Simulation summary

compound	case	theory	remark	thermodynamic threshold energy at 0 K [eV]
AlH + Cl⁻ channel of DEA to gaseous AlHCl	-	ωB97M-V//ωB97X-D3(BJ)	not checked against measurements	-0.06
formation of the CO⁺/MnI⁻ ion pair in electron collisions with free MnI(CO) molecules	-	r2SCAN-D4//ωB97X-D3(BJ)	not checked against measurements	13.57
gas-phase dissociative ionization e⁻ + Co(CO)(NO)(SMe2) → Co(CO)(NO) + Me2S⁺ + 2 e⁻	-	B2GP-PLYP-D3(BJ)//ωB97X-D3(BJ)	not checked against measurements	9.88
I-atom loss on electron ionization of gaseous AlHI (products: AlH⁺ + I + 2 e⁻)	-	B2GP-PLYP-D3(BJ)//ωB97X-D3(BJ)	not checked against measurements	10.36
the gas-phase dissociative electron attachment e⁻ + TiOF → TiF + O⁻	-	r2SCAN-D4//ωB97X-D3(BJ)	not checked against measurements; an electronic state is unsure	5.44
gas-phase ion-pair formation e⁻ + GeMeF → GeMe⁺ + F⁻ + e⁻	-	ωB97M-V//ωB97X-D3(BJ)	not checked against measurements	9.01
gas-phase dissociative ionization e⁻ + SnMe3(NSi2H6) → SnMe3 + NSi2H6⁺ (rearranged) + 2 e⁻	-	PBE0-D3(BJ)//ωB97X-D3(BJ)	not checked against measurements	9.50
gas-phase ion-pair formation e⁻ + CuCl(NCMe) → CuCl⁻ + MeCN⁺ + e⁻	NCMe: acetonitrile	PBE0-D3(BJ)//ωB97X-D3(BJ)	not checked against measurements	12.20
the gas-phase dissociative ionization e⁻ + CuClBr → CuCl + Br⁺ + 2 e⁻	-	B2GP-PLYP-D3(BJ)//ωB97X-D3(BJ)	not checked against measurements; the double hybrid and the other functionals disagree	13.03
gas-phase CN⁺ production via e⁻ + CH2CN → CN⁺ + CH2 + 2e⁻	parent molecule: cyanomethyl radical	ωB97M-V//ωB97X-D3(BJ)	not checked against measurements	20.01
gas-phase dissociative ionization e⁻ + MoO2Cl(NMe2) → MoO2(NMe2) + Cl⁺ + 2 e⁻	-	ωB97M-V//ωB97X-D3(BJ)	not checked against measurements	17.24
gas-phase dissociative electron attachment e⁻ + Nb(OEt) → Nb⁻ + OEt	-	B2GP-PLYP-D3(BJ)//ωB97X-D3(BJ)	not checked against measurements; an atom's spin-orbit lowering may be too small; a structure keeps a stray imaginary mode	3.65
gas-phase AlH2⁺ production via e⁻ + AlH2(CF3) → AlH2⁺ + CF3 + 2e⁻	-	r2SCAN-D4//ωB97X-D3(BJ)	not checked against measurements	10.37
the gas-phase dissociative electron attachment e⁻ + IrOBr → IrO⁻ + Br	-	B2GP-PLYP-D3(BJ)//ωB97X-D3(BJ)	not checked against measurements	1.68
appearance of H⁺ from gaseous RhHCl under electron impact (co-products: RhCl + 2 e⁻)	-	CCSD(T)//ωB97X-D3(BJ)	not checked against measurements	16.20
Cl-atom loss on electron ionization of gaseous ZrHCl2 (products: ZrHCl⁺ + Cl + 2 e⁻)	-	r2SCAN-D4//ωB97X-D3(BJ)	not checked against measurements	12.42
gas-phase ion-pair formation e⁻ + n-Si4H10 → SiH3SiH2SiH2⁺ + SiH3⁻ + e⁻	parent molecule: tetrasilane	PBE0-D3(BJ)//ωB97X-D3(BJ)	not checked against measurements	8.65
gas-phase DEA reaction SnF2Br2 + e⁻ → SnFBr2⁻ + F	-	ωB97M-V//ωB97X-D3(BJ)	not checked against measurements	0.50
dissociative electron ionisation of an isolated LaCl molecule into La⁺, neutral Cl and 2 outgoing electrons	-	PBE0-D3(BJ)//ωB97X-D3(BJ)	not checked against measurements; a ground state's spin is unsure; an atom's spin-orbit lowering may be too small	10.58
electron-impact fragmentation of ZrHCl3 gas into the cation ZrHCl2⁺ and the atomic anion Cl⁻	-	ωB97M-V//ωB97X-D3(BJ)	not checked against measurements	9.14
gas-phase dissociative electron attachment e⁻ + BiMe → Bi⁻ + CH3	-	ωB97M-V//ωB97X-D3(BJ)	not checked against measurements	0.68
gas-phase ion-pair formation e⁻ + Cu(acac)(NCMe) → Cu(NCMe)⁺ + acac⁻ + e⁻	NCMe: acetonitrile, acac: acetylacetonato	ωB97M-V//ωB97X-D3(BJ)	not checked against measurements	6.83
gas-phase DEA reaction SnHBr + e⁻ → SnH⁻ + Br	-	ωB97M-V//ωB97X-D3(BJ)	not checked against measurements	2.14
HSS + H⁻ channel of DEA to gaseous H2S2	parent molecule: disulfane	B2GP-PLYP-D3(BJ)//ωB97X-D3(BJ)	not checked against measurements	2.48